When SnGe [R3m] is calculated with GGA-PBE, the DOS near EF (about ±0.2 eV) is 0.149 states/eV per atom.
When orthorhombic TiTaAl6 [#65] ((001) plane strained biaxially by -3%) is calculated with DFT-LDA, the DOS near EF (about ±0.2 eV) is 0.308 states/eV per atom.
When Nb2N3 [P-3m1] is calculated with GGA-PBE, the DOS near EF (about ±0.2 eV) is 0.364 states/eV per atom.
We ran SCAN on orthorhombic VMo3 [#65] and found that its DOS near EF (about ±0.2 eV) is 0.508 states/eV per atom and its mean Fermi velocity ⟨vF⟩ is 6.387 10⁵ m/s.
We ran PBEsol+D3 on rhombohedral CuBiS3 [#167] (under 6 GPa pressure) (remark: doubtful) and found that its DOS near EF (about ±0.2 eV) is 0.361 states/eV per atom.
We ran GGA-PBE on Li2FeTe2 [P-4m2] (+1% biaxial strain in the (001) plane, other dimensions held) (remark: not the ground state; doubtful) and found that its DOS near EF (about ±0.2 eV) is 0.833 states/eV per atom.
When tetragonal yttrium palladium borocarbide [#139] (constrained to the YNi2B2C lattice) is calculated with GGA-PBEsol, the DOS near EF (about ±0.2 eV) is 0.350 states/eV per atom, the ħω_p (directional average) is 5.275 eV, the intraband plasma energy for polarisation parallel to the basal plane is 5.001 eV, the intraband plasma energy for polarisation parallel to the c axis is 5.784 eV, the bulk resistivity × MFP, directional mean is 10.63 10⁻¹⁶ Ω m² and the basal-plane resistivity scaling figure of merit (ρ0λ) is 11.30 10⁻¹⁶ Ω m².
When tetragonal La4InSnGe4 [#83] is calculated with r²SCAN (remark: doubtful), the DOS near EF (about ±0.2 eV) is 0.450 states/eV per atom.